{"compound": "unsupported 6-cation-layer (111) slab cleaved from ferroelectric o-HfO2 (Pca21)", "system": "polar axis c, with 1 × (OH⁻ added on the positive face and H⁺ added on the negative face), doped with 1 La for Hf and 1 interstitial H per 45 Å² cell, dopants in the outermost cation layer at the polarization's positive face", "method": "LDA on r2SCAN+rVV10 geometries", "remark": "not checked against measurements; includes a lasting rearrangement of the host", "dopant solution energy (H2O and hexagonal La2O3 consumed, monoclinic HfO2 formed) [eV per La]": -2.553}